Calculated properties

CoAsS<sub>3</sub> [C2/m] by LDA (remark: without LO-TO splitting) → highest phonon wavenumber at q = 0 (without LO–TO splitting) 385 cm^-1
Ag5Cu3 [I4mm], -2% uniaxial strain along [100] by GGA-PBEsol → DOS within ~0.2 eV of E<sub>F</sub> 0.254 states/eV per atom, E<sub>strain</sub> 1.376 meV/atom, uniaxial stress σ (positive in tension) -1.583 GPa